Computed values

| compound | space group | system | theory | remark | result |
|---|---|---|---|---|---|
| N on O's site near the interface of Al2O3 on GaN(0001) | - | 1.1 Å into the amorphous Al2O3 from interface 1, the Ga face, (0001), of GaN against Al2O3, at a site bonded to 2 Al + 1 Ga | TASK | one site in one model; a metastable level in HSE06; the glass itself may hold the carrier; includes a wider rearrangement of the stack; its depth differs with its charge; the same calculation in HSE06 missed its lab check | transition level above valence band of GaN (+2/+1) 0.16 eV |
| polar Pca2₁ phase of Hf0.5Zr0.5O2 with 6.25 cat.% Y and 6.25 cat.% Ta | - | film orientation (001), +2% biaxial strain, single quasi-random Hf14Zr14Y2Ta2O64 supercell, lowest unconstrained path located for switching 32 formula units | HSE06 on r2SCAN+rVV10 geometries | - | theoretical band gap (at the transition state) 5.42 eV |
| initially bare tetragonal SrTiO3(001), TiO2-ended, after replacing 9.9 O per nm² by S | - | reaction O(surface) + 1/2 S2(g) → S(surface) + 1/2 O2(g), A = 1.21 nm² per surface cell | HSE06//r2SCAN+rVV10 | not checked against measurements; a rebuilt layer, which a real surface needn't reach | mean reaction energy (from zero up to this coverage) 1.68 eV |
| Ag | Fm-3m | In substituting for Ag at the (111) coherent twin boundary, with respect to the same site in the bulk | PBEsol on rescaled r2SCAN geometries (VASP) | not checked against measurements | site energy (0.0 Å from the fault's middle, in hexagonal stacking) -0.027 eV; site energy (2.4 Å from the fault's middle, in cubic stacking) -0.013 eV |
| CH3CH(CH3)NC(CH3)N adsorbed on θ-CuAl2(101) (Al/Cu-terminated) | - | - | RPBE//rev-vdW-DF2 | the same calculation in rev-vdW-DF2 missed its lab check | formation energy (against CH4(g), NH3(g) and H2(g)) 5.24 eV |
| aqueous-phase ligand substitution step [MoO4]²⁻ + H3PO4 ⇄ [MoO3(HPO4)]²⁻ + H2O | - | ligand, in any protonation state: phosphate | r2SCAN-D4/SMD//B3LYP-D4 with no outer waters | not checked against measurements, and ωB97M-V/SMD's mean absolute error on binding constants is 9.3 log units | log10 of the equilibrium constant at 25 °C 8.6 |
| amorphous SiO2 with 4.1 F per nm² | - | ligand transfer F* + Ga(NMe2)3 → NMe2* + GaF(NMe2)2, which hands NMe2 to a top Si atom (originally bonded to 3 O and 1 F), 1.45 nm² cell | rev-vdW-DF2//r2SCAN+rVV10 | not checked against measurements; one patch of a glass that a learned potential made; other bonds change too; the surface is metastable, as it has a lower form | reaction energy (from the separated reactants to the separated products) -0.02 eV; reaction energy (from the separated reactants to the adsorbed products, before desorption) -0.79 eV; desorption energy of the gaseous product 0.77 eV |
| AsGaIn≡As• near Al2O3 on As-terminated In0.5Ga0.5As(001) | - | 1.3 Å into the In0.5Ga0.5As from interface 1, the upper As-terminated (001) face of In0.5Ga0.5As against Al2O3, total charge 0, reaction: among the atoms of As-H + HCl, a step that breaks As-H and As-H and forms H-H | RPBE | one path at one site in one model; not checked against measurements | energy of the initial state relative to the neutral passivated site alone and HCl in the gas 0.10 eV; energy of the final state relative to the neutral passivated site alone and HCl in the gas 0.69 eV |
| amorphous Al2O3 | - | one triplet O2 molecule, at one cell's bottleneck, centred 1.63 Å from the nearest atom of the undisturbed glass, closest contact O to Al 1.92 Å, at the transition state | r2SCAN+rVV10 | a learned potential made the glass; bonds of the glass change; the search can miss sites where the gas takes an electron or reacts; for the intact gas, which may also react with the glass; the gas reacts beyond the saddle; the gas is partly an ion, which semilocal DFT favours; some of the gas's spin passes to the glass; a lower path may be missing | harmonic wavenumber of the guest with the glass held still (highest mode) 1110 cm-1; harmonic wavenumber of the guest with the glass held still (2nd highest mode) 450 cm-1; harmonic wavenumber of the guest with the glass held still (3rd highest mode) 390 cm-1; harmonic wavenumber of the guest with the glass held still (4th highest mode) 310 cm-1; harmonic wavenumber of the guest with the glass held still (5th highest mode) 220 cm-1 |
| wurtzite GaN | - | (In_Ga + v_Ga) complex, charge 0, spin 3/2, about Cs symmetry, nucleus: In with 4 N at 2.06 to 2.15 Å, part of the defect, 3.22 Å from the atom with the most spin | r2SCAN on HSE06 geometries | the isotropic part lacks core polarization | isotropic ¹¹⁵In hyperfine coupling a -31.4 MHz; axial ¹¹⁵In hyperfine coupling b (A∥ = a + 2b) 0.79 MHz |
| solid Ag(C8H23Si3)(C11H20N2) (C8H23Si3 has SMILES CC[Si-]([Si](C)(C)C)[Si](C)(C)C, C11H20N2 has SMILES CC(C)(C)n1[c-][n+](C(C)(C)C)cc1) | - | molecular crystal, space group P-1, 2 formula units per primitive cell | rev-vdW-DF2 | this method missed its lab check on differences between like compounds; melting and decomposition are ignored; this method overstates metal-organics' vapor pressures, on average over tenfold; a very soft mode may overstate the entropy and pressure; this functional's sublimation energies depend on the pseudopotentials | log10 of the vapor pressure in Pa (150 °C) 0.5; log10 of the vapor pressure in Pa (200 °C) 2.5; log10 of the vapor pressure in Pa (250 °C) 4.1 |
| RhAl | Pm-3m | vacancy-assisted yttrium migration, substitutional on the Rh site, paired with V_Rh | DFT-r2SCAN | not checked against measurements; an upper bound; activation energies built on it missed their lab check | migration barrier (in all three dimensions) 3.76 eV; top of the highest hop in which the guest moves (above the lowest guest-vacancy pair) 1.85 eV |
| reaction Ni(Me-amd)2* → Ni(CH3NC(CH3)NCH2)(Me-amd)* + H* on Ni/Si-terminated NiSi(111) precovered with 7.8 Ni per nm² | - | 1.54 nm² cell, Me-amd: N,N'-dimethylacetamidinate | rev-vdW-DF2 | the surface itself rearranges | C-H distance in the transition state (breaking bond) 1.58 Å; magnitude of the transition state's imaginary frequency (rigid slab) 948 cm-1; net Bader charge on the adsorbate in the transition state -1.04 e; zero-point correction to the forward barrier -0.12 eV |
| bare, unpassivated (001) surface of the C54 polymorph of TiSi2 | - | surface Si atom (bonded to 4 Ti and 3 Si, and to Zn of the adsorbate; level with the adsorbate-free surface's top heavy atom; one of 2 alike) beside intact adsorbed ZnMe2, surface coverage 0.64 nm⁻² | r2SCAN+rVV10 | the thin slab distorts; the surface is metastable, as it has a lower form | shortest bond length Si-Ti 2.50 Å; longest bond length Si-Ti 2.83 Å; shortest bond length Si-Si 2.53 Å; longest bond length Si-Si 2.59 Å; bond length Si-Zn (to the adsorbate) 2.43 Å |
| (10-14) MnCl2 | - | reaction Mn* + 2 Cl* + iPrOH(g) → Mn vacancy + MnCl(OiPr)(g) + HCl(g) at a top Mn atom (originally bonded to 5 Cl), A = 1.58 nm² per surface cell | r2SCAN+rVV10 | this method missed its lab check on which materials etch | overall reaction energy per atom removed 3.61 eV |
| Se-doped β-Ga2O3 (C2/m, 4.17% of Ga sites substituted, 1.6×10²¹ cm⁻³) | - | periodically repeated neutral dopants, site with 4 O neighbors and point symmetry m, r2SCAN lattice constants of the pristine host, no SOC | HSE06 on r2SCAN geometries | not checked against measurements | theoretical band gap of the undoped host 4.149 eV |